Computed values

Crystal	Symmetry	System	Theory	Remark	Result
monoclinic Ga$_{2}$O$_{3}$	-	$\mathrm{Ca_{Ga}}$-$\mathrm{Fe_{Ga}}$ associate, charge -1, spin 5/2, on the Ga site with 6 O at a mean 2.00 Å and the Ga site with 6 O at a mean 2.00 Å, about C1 symmetry, nucleus: O with 1 Ga at 1.80 Å, 1 Fe at 1.88 Å and 1 Ca at 2.21 Å, 1.88 Å from the atom with the most spin	HSE	-	p-projected spin magnetization within the atom's PAW sphere 0.150 electrons
cubic Y2O3	Ia-3	Cu on Y's site, charge +1, spin 1/2, on the Y site with 6 O at a mean 2.28 Å, about C1 symmetry, nucleus: Y with 6 O at 2.21 to 2.44 Å, 2.33 Å from the atom with the most spin	HSE	hardly checked against measurements for such a metal; the isotropic part lacks core polarization	isotropic part of the ⁸⁹Y hyperfine tensor 6.00 MHz; Y-89 axial HFCC b (A∥ = a$_{iso}$ + 2b) 0.19 MHz
(001)-oriented polar orthorhombic HfO$_{2}$ (space group Pca2_1) between short-circuited (110)-oriented niobium electrodes	-	abrupt single-domain model, 8 cation planes across the film, bcc Nb lattice-matched to the film by strain, cubic fluorite as the polarization reference	r2SCAN+rVV10	this method missed its lab check; includes any change in the interface's bonding	n-type Schottky barrier for P away from the electrode relative to P toward it -0.47 eV; effective screening length -0.035 Å
wurtzite AlN	P63mc	Be on Al's site next to Be on Al's site, in its lowest form at each charge	DD-r2SCAN	the pair may not be bound; its two charges lie on unlike sites or axes; not checked against measurements	trap level E$_{t}$ − E$_{v}$ (-2/-1) 2.43 eV; pressure coefficient of ε(-1/-2) − E$_{V}$ -8 meV/GPa; d(E$_{C}$ − E$_{T}$)/dp, -1/-2 level 52 meV/GPa
F⁻ attack cleaving the Si-O bond of Si(C$_{2}$H$_{5}$)(CH$_{3}$)$_{2}$-OSiH$_{3}$, a cluster model of a silylated oxide or low-k film, in water	-	3 additional explicit water molecules, 1 M etchant, associative mechanism	ωB97M-V/C-PCM//B3LYP-D4	this method missed its lab check	reactant-complex free energy at 25 °C, referenced to the free reactants 45.4 kJ/mol; free energy of the Si–F bond-forming transition state TS1 relative to the isolated reactants at 25 °C 88.3 kJ/mol; G(adduct intermediate) − G(separated reactants) at 25 °C 75.0 kJ/mol; free energy of the second transition state (Si–O bond breaking) relative to the isolated reactants at 25 °C 81.4 kJ/mol; relative Gibbs energy of the post-reaction complex (25 °C, separated reactants as zero) 59.9 kJ/mol
hydroxylated monoclinic HfO2(-111), with 2.3 terminal OH and 2.3 bridging OH per nm²	-	reaction O-H* + O-Hf(NEt2)3* → (O)2Hf(NEt2)2* + HNEt2 (later ligand exchange; following O-H* + Hf(NEt2)4 → O-Hf(NEt2)3* + HNEt2; the grafted Hf is bonded to two O of the surface), 1.31 nm² cell	rev-vdW-DF2//r2SCAN+rVV10	r2SCAN+rVV10 missed its lab check on barriers; a higher saddle may lie on the way; the path ends above the lowest product, and the step's own rise may be far lower	overall barrier height, largest energy difference between any state and a later, higher one, counting desorption 0.96 eV
a-Si$_{2}$N$_{2}$O bearing 1.7 NH$_{2}$, 3.4 OH and 3.4 NH nm⁻², after adsorption of 6.8 HCl nm⁻²	-	lateral cell area of 1.18 nm²	r2SCAN+rVV10	a rebuilt layer, which a real surface needn't reach; one patch of a glass that a learned potential made; the starting surface has a lower form	q_Si from Bader analysis before modification, averaged over surface Si that will bond to 1 added Cl 3.27 e; post-modification mean Bader charge of surface Si bound to 1 added Cl 3.23 e; mean length of the intact back bonds to N, O before the modification (surface Si bonded to 1 Cl of the added atoms) 1.685 Å; mean length of the intact back bonds to N, O after the modification (surface Si bonded to 1 Cl of the added atoms) 1.678 Å
polar orthorhombic (Pca21) Hf0.25Zr0.75O2 with Ti on 3.12% of the cation sites	-	stress-free, one quasi-random Zr24Hf7TiO64 cell, uniform polarization reversal through the tetragonal structure	HSE06 on r2SCAN+rVV10 geometries	not checked against measurements	energy barrier for polarization reversal 43.1 meV per formula unit
amorphous In2O3	-	In atom (bonded to 4 O at 1.99 to 2.15 Å), defect-free, quenched sample 7	LAK on r2SCAN geometries	such values missed their lab check, which had only other elements; a learned potential made the glass	¹¹⁵In C_Q 295 MHz
polar orthorhombic (Pca21) ZrO2 with N on 3.12% of the anion sites and compensating vacancies on 1.56% of the O sites	-	(001) film at 0% biaxial strain, Zr32O61N2 cell, lowest unconstrained path found for polarization reversal in 32 formula units	HSE06 on r2SCAN+rVV10 geometries	not checked against measurements; its saddle is one of uniform reversal	energy barrier for polarization reversal 33.9 meV per formula unit
hexagonal CMo	P-6m2	vacancy-mediated germanium diffusion, occupying the C lattice site, associated with a missing C atom	r²SCAN	this method missed its lab check	E$_{a}$ for diffusion at constant c$_{v}$ 2.66 eV
N at the symmetric Σ9 (114)[1-10] tilt GB in Ir (fcc)	-	interstitial dopant, areal concentration 3.19×10¹⁸ m⁻²	r²SCAN	a lower structure may exist	minimum N-Ir distance 1.97 Å; Bader charge on the nitrogen solute -0.89 e; segregation-induced normal expansion of the grain boundary, relative to the undecorated boundary 0.14 Å